Computed values

r²SCAN+U+rVV10 gives Cl6 Cr1 Mg1 Rb1 (P312) a magnitude of the Mg quadrupole coupling constant of 0.969 MHz, a position of the highest-frequency peak in the magnesium NQR spectrum of 0.291 MHz, an electric field gradient (EFG) V$_{zz}$ at chromium nuclei of 0.086 ×10²¹ V/m², a Cr quadrupolar asymmetry parameter η$_{Q}$ of 0.00, a magnitude of the Cr quadrupole coupling constant of 0.310 MHz and a position of the highest-frequency peak in the chromium NQR spectrum of 0.155 MHz.
DFT-r2SCAN predicts that WPd5Pt6 (Immm) has a cell volume per atom of 15 Å³ per atom.
r²SCAN+rVV10 predicts that C1 O5 Pb3 (Pnma) has a density-of-states mass of conduction electrons of 1.1 mₑ, a conduction-band effective DOS at 300 K of 2.9e+19 cm^-3, an energy of the next conduction band above the lowest one of 0.00 eV, an effective mass of holes of 2.1 mₑ, a valence band DOS mass of 5.0 mₑ and a hole effective density of states (Nv) at 300 K of 2.8e+20 cm^-3.
r²SCAN+U predicts that CaCrP2O7 (P-1) has an elastic tensor component C$_{45}$ of -2.8 GPa, an elastic tensor component C$_{46}$ of 6.4 GPa and an elastic tensor component C$_{56}$ of 2.8 GPa.
r²SCAN+rVV10 gives C24H12Cl4FeO10S8 (C2/m) a ΔE$_{f}$ of -0.3 eV per atom.
r²SCAN+rVV10 predicts that Y3SnTe2 (C2/c) has an unscreened free-electron (Drude) plasma energy of 3.65 eV, a lowest bare plasma energy over all polarisations of 3.59 eV, a position of the lowest plasmon resonance of 15.41 eV, an α$_{s}$ (opaque sample) of 61 %, a visible light transmittance of a 10 nm film of 40 % and a hyperbolic window width of 0.00 eV.
DFT-r2SCAN gives Ca2Pt4Zn3Ga (P-4m2) (remark: metallic, and in good metals electrons carry most of the heat) a bulk-to-shear modulus ratio of 4.28, a longitudinal wave velocity of 3.77 km s⁻¹, a transverse wave speed c$_{T}$ of 1.59 km s⁻¹, a mean acoustic wave velocity of 1.80 km s⁻¹, a T$_{D}$ of 203 K and a κ$_{min}$ of 0.55 W m-1 K-1.
DFT-r2SCAN gives Ca1 Sc1 Si2 (Amm2) an electric field gradient (EFG) V$_{zz}$ at calcium nuclei of 0.63 ×10²¹ V/m², a Ca quadrupolar asymmetry parameter η$_{Q}$ of 0.23, a magnitude of the Ca quadrupole coupling constant of 0.623 MHz, a position of the highest-frequency peak in the calcium NQR spectrum of 0.133 MHz, an electric field gradient (EFG) V$_{zz}$ at scandium nuclei of 0.92 ×10²¹ V/m² and a Sc quadrupolar asymmetry parameter η$_{Q}$ of 0.62.